DFT results

PBEsol+DMFT predicts that C15 YCo2 (+1.6% equibiaxial strain in (111)) has a largest lasting moment of a d shell in the paramagnet of 0.407 μB, a largest instantaneous moment of a d shell of 1.498 μB and a mass enhancement of the quasiparticles of 1.667.
LDA gives C6H4Br2O2S (space group Pc, no. 7) (-2% equibiaxial strain in (001)) a calculated smallest direct gap of 2.880 eV.